At the r²SCAN+rVV10//rev-vdW-DF2 level, Al(CH3)2ClI* dissociating to Al(CH3)2Cl* + I* on Al/Cu-terminated θ-CuAl2(101) (remark: the same calculation in rev-vdW-DF2 missed its lab check) shows an activation energy from the adsorbed reactant of 0.38 eV. At the HSE06-D3(BJ)//r²SCAN+rVV10 with a ωB97M-V cluster correction level, the reaction Al(CH3)3(g) + H* → Al(CH3)2* + CH4(g) (exchange with a surface group; the two bonds swap partners) at a surface Si atom on hydrogen-terminated 4H-SiC(11-20) surface (1.07 nm² surface cell) (remark: not checked against measurements) shows an E_ads before reaction (negative = bound) of -0.73 eV, a ΔE_rxn (separated reactants → separated products) of -0.20 eV, an energy change on going from infinitely separated reactants to surface-bound products, before any desorb of -0.41 eV and a desorption energy E_des of the gaseous product of 0.21 eV. At the HSE06 ΔSCF on r²SCAN+rVV10 geometries level, a surface O atom (bonded to H and Si, and to Hf of the adsorbate; donating an H bond to O; 2.8 Å below the adsorbate-free surface's top heavy atom; one of 2 alike) beside intact adsorbed HfCl4 on OSiMe3- and OH-terminated amorphous SiO2 (2.1 and 2.1 per nm², respectively) (θ = 0.69 nm⁻²) (remark: its lab check passed, but had no case like this; one small patch, and a learned potential made the glass; the surface is metastable, as it has a lower form) shows a BE(O 1s) relative to E_vac of the surface prior to adsorption (single-line experimental calibration) of 538.20 eV and an O 1s core-level shift with respect to the substrate line of 0.66 eV. At the GGA-PBEsol level, wurtzite-structure GaN containing 8.33 at.% magnesium and 4.17 at.% tantalum relative to total cations (0 GPa, one Ga42Mg4Ta2N48 quasirandom supercell, lowest of the unconstrained ferroelectric switching paths found, 48 formula units) (remark: not checked against measurements) shows a ferroelectric switching barrier of 104.2 meV per formula unit. At the r²SCAN+rVV10 level, the removal of one surface atom as Al(g) on initially bare Al(100), after adsorbing 18.9 S per nm² (1.27 nm² cell) (remark: not checked against measurements; a rebuilt layer, which a real surface needn't reach; an upper bound) shows an E_removal (easiest site found, any ligands from the surface) of 5.51 eV. According to TASK on r²SCAN geometries, V-substituted SnO2 (P42/mnm, Sn-site dopant fraction x = 4.17%, N_V = 1.1×10²¹ cm⁻³) (periodically doped with neutral impurities, r2SCAN cell parameters from before doping, excluding SOC) (remark: not checked against measurements) has a theoretical E − E_VBM of the second-lowest majority-spin impurity band in the gap, band average of 2.38 eV, a theoretical bottom of the second-lowest majority-spin impurity band in the gap above the valence band edge of 2.30 eV, a theoretical upper band edge of the second-lowest majority-spin defect band in the gap, relative to the valence band top of 2.45 eV, a fractional occupancy of the second-lowest impurity band in the band gap, majority spin of 0.0 %, a V site projection of the second-lowest spin-majority in-gap defect band of 83 % and a percentage of the second-lowest-energy majority-spin dopant-induced gap band residing on atoms next to vanadium of 13 %. According to PBEsol on r²SCAN geometries, amorphous TaC with one added Bi atom (relaxation started from the biggest holes in the network, averaged over sites) (remark: the same calculation in r2SCAN missed its lab check; a learned potential made the glass; the glass settled further at some sites; single hops understate the barrier to diffusion) has a minimum migration energy for one hop of 2.99 eV and a solution energy at the easiest hop's saddle against bulk Bi of 4.76 eV. At the TASK on r²SCAN geometries level, I-doped In2O3 (Ia-3, 4.8×10²⁰ cm⁻³, 1.04% of O sites substituted) (periodically doped with neutral impurities, r2SCAN cell parameters from before doping, excluding SOC) (remark: not checked against measurements) shows an EV(doped) − EV(undoped) with the host cores aligned of -0.018 eV, a retained spectral weight at the valence band maximum (VBM) of 94 %, a fraction of the valence band edge state on iodine of 1.9 %, a dopant-induced CB edge shift (host-core reference) of -0.023 eV, a spectral weight PKm(k) of the conduction band edge state of 98 % and an atom-projected weight of I at the conduction band edge EC of 0.7 %. According to RPBE//rev-vdW-DF2, the reaction CH3CH2I* → C2H5* + I* on Ru(0001) precovered with 1.3 hfac per nm² (1.59 nm² cell, hfac: hexafluoroacetylacetonate) (remark: any barrier to entering the layer is left out; further bonds break past the saddle) has an ETS relative to the gas-phase reactant of -0.33 eV. According to GGA-PBEsol, the polar Pca2₁ phase of HfO2 with 6.25 cat.% Gd and compensating vacancies on 1.56% of O sites ((001) layer under equibiaxial strain of +1%, one Hf30Gd2O63 special quasi-random cell, domain-wall-free switching with interchange of spacer and polar sublayers) (remark: not checked against measurements) has a ferroelectric switching barrier of 32.7 meV per formula unit, an energy offset of the reversed-polarization state from the starting state, without dopant migration of 15.3 meV per formula unit and a c-axis spontaneous polarization, half the polarization change on switching of 45.8 μC/cm2. According to TASK on r²SCAN+rVV10 geometries, As-doped HfS2 (P3̅m1), 2.08% As_S, 6.2×10²⁰ cm⁻³ (bulk layered material, ordered neutral dopants, lattice constants fixed at pristine r2SCAN+rVV10 values, SOC neglected) (remark: not checked against measurements; the valence band edge is ill-defined) has a mean energy of the majority-spin As p level in the valence band (above the valence band edge) of -0.05 eV, a bottom of the majority-spin As p level in the valence band (above the valence band edge) of -0.29 eV, a top of the majority-spin As p level in the valence band (above the valence band edge) of 0.070 eV, a filling of the majority-spin As p level in the valence band of 100 % and a share on As of the majority-spin As p level in the valence band of 27 %. According to r²SCAN molecular dynamics, the recoil ejection of HfF5 from the surface of fluorinated monoclinic HfO2(-111), with 18.3 F per nm² (kick along the outward normal to the group HfF5 as a whole with ligands that it shared with its neighbours, which has 3 Hf-O and 7 F-Hf bonds to the surface and whose Hf lies 1.78 Å below the highest atom, 1.31 nm² cell at 0 K, one trajectory after a recoil of 11.4 eV, the departing fragment being the kicked atoms with any ligands that hung on them, less any that have broken away) (remark: may be off, as the trajectory didn't conserve energy well) has a normal-component kinetic energy of the leaving fragment at 20.04 fs of 8.06 eV, a normal-component kinetic energy of the leaving fragment at 44.04 fs of 4.66 eV, a normal-component kinetic energy of the leaving fragment at 74.04 fs of 3.55 eV, a normal-component kinetic energy of the leaving fragment at 109.49 fs of 1.72 eV, a normal-component kinetic energy of the leaving fragment at 157.51 fs of 0.93 eV and a normal-component kinetic energy of the leaving fragment at 214.01 fs of 0.38 eV. At the PBEsol ΔSCF on r²SCAN+rVV10 geometries level, a Si atom (bonded to 2 H and 2 N, and to 2 Mo of the surface) of intact adsorbed SiH2(NMe2)2 on bare Mo(110) slab (θ = 0.89 nm⁻²) (remark: its lab check passed, but had no case like this) shows an EB(Si 2p3/2) (EF = 0, calibrated to one experimental line) of 100.54 eV. At the HSE level, a N atom occupying an O lattice site neighboring a N atom occupying an O lattice site in cassiterite (SnO2) (charge -1, spin 1/2, about Cs symmetry, nucleus: N with 3 Sn at 2.10 to 2.11 Å, part of the defect and with the most spin) shows a smallest-magnitude principal value of the ¹⁴N hyperfine tensor of -9.27 MHz, a ¹⁴N principal hyperfine coupling constant (middle by magnitude) of -9.78 MHz, a largest-magnitude principal component of the nitrogen-14 hyperfine interaction of 113 MHz and a core contribution to A_iso(¹⁴N) of -42.2 MHz. At the rev-vdW-DF2 level, the reaction Hf(NH2)F4* → Hf(NH)F4* + H* on Hf/N-terminated HfN(100) (remark: this method puts whole depositions too far uphill) shows a reaction energy E_rxn, non-interacting separate adsorbates of -0.28 eV. At the PBEsol ΔSCF on r²SCAN+rVV10 geometries level, a surface Zn atom (bonded to F and 2 O, and to Cl of the adsorbate; 1.0 Å below the adsorbate-free surface's top heavy atom) beside reacted SiCl4 (split into Cl3Si (on O) and Cl (on Zn)) on fluorinated wurtzite ZnO(10-10), with 11.9 F per nm² (coverage 0.75 per nm²) (remark: its lab check passed, but had no case like this; the surface is metastable, as it has a lower form; its calibration, in a metal, may not carry over; other products may be lower) shows a BE(Zn 2p3/2) relative to E_vac of the surface prior to adsorption (single-line experimental calibration) of 1028.30 eV. At the PBEsol on rescaled r²SCAN geometries level, the V_Nb–O complex in trigonal Nb2N [P-31m] (O with 5 Nb and 2 N neighbors, including Nb vacancy formation, chemical potentials from gaseous O2 for O and the pure element for Nb) (remark: not checked against measurements) shows an E_sol (no ZPE) of -0.61 eV and an energy of solution corrected for zero-point vibrations using r2SCAN frequencies of -0.58 eV. At the PBEsol ΔSCF on r²SCAN+rVV10 geometries level, a Cl atom (bonded to 3 Pt of the surface; one of 2 alike) of reacted Cl2 (split into 2 × Cl (on Pt)) on bare Pt(111) (coverage 0.94 per nm²) (remark: other products may be lower) shows an EB(Cl 2p3/2) (EF = 0, calibrated to one experimental line) of 198.52 eV. At the GGA-PBEsol level, Pt randomly substituted for W in cubic W [Im-3m] (12.0 defects per 100 lattice sites) shows a minimum interatomic distance r_min for Pt-Pt pairs of 2.68 Å, a minimum Pt–W nearest-neighbor distance of 2.56 Å and a minimum interatomic distance r_min for W-W pairs of 2.58 Å. At the LC-ωPBE-D3(BJ)/SMD//B3LYP-D4 level, wet-chemical Si-H bond oxidation by aqueous H2O2 in a SiH(SiH3)(OH)-H cluster representing silicon (3 additional explicit water molecules, 1 M etchant, stepwise oxidation) (remark: this method missed its lab check; in ωB97M-V/SMD it lies below a neighboring minimum, so is no barrier from that side) shows a ΔG‡(TS1) vs. separated reactants (Si–O formation + H transfer, 25 °C) of 73.4 kJ/mol. According to HSE06 on r²SCAN+rVV10 geometries, a slab model of the orthorhombic Pca21 Hf0.5Zr0.5O2 (001) surface (free-standing, 6 cation layers) (polar axis [001], Hf planes alternating with Zr planes, adsorbed F⁻ (positive face) and F on O sites (negative face), each at a coverage of 1 per 26 Å²) (remark: not checked against measurements; rough, as the bare film leaves this phase) has a formation energy per surface charge pair from the bare film and HF, with H2O as byproduct (negative values are favorable) of -1.028 eV. At the harmonic transition-state theory on RPBE//rev-vdW-DF2 level, the reaction Rh(EtCp)(cod)* → Rh(cyclo[CH2CH2CHCHCH2CHCHCH])(EtCp)* + H* on Rh(111) precovered with 5.7 CO per nm² (1.57 nm² cell, cod: 1,5-cyclooctadiene) (remark: the barrier may be too high, as the path starts above the reactants' lowest state; may be too fast, as any rise to the separated fragments isn't counted) shows a log10(kf/s⁻¹) at 200 °C of 1.8, a log10(kf/s⁻¹) at 300 °C of 3.9 and a log10(kf/s⁻¹) at 400 °C of 5.3. At the HSE06-D3(BJ) on r²SCAN+rVV10 geometries level, a bilayer of α-In2Se3-type Ga2Te3 (fourfold side up) on α-In2Se3-type Ga2Te3 (fourfold side down) in AbBcA AcBbA stacking (sites lettered from the bottom, anions in capitals) (remark: not checked against measurements; a layer's own planes slip at some shifts, so it may keep its form only by symmetry; sensitive to the layer spacing, which this method didn't relax) shows an E − E(AbBcA BaCcB) of 189.96 meV per unit cell. According to PBEsol ΔSCF on r²SCAN+rVV10 geometries, an O atom (in a molecule with no bond to the surface; bonded to S; accepting an H bond from O; one of 2 alike) of intact adsorbed MeSO3H on OH- and H-passivated Si(100)-2×1 (one of each per dimer, OH lining one side of the row and H the other) (θ = 0.85 nm⁻²) (remark: not checked against measurements; the surface is metastable, as it has a lower form; at best metastable, as a reacted form is lower) has an O 1s binding energy shift relative to O bonded to S in gas-phase methanesulfonic acid of -1.31 eV.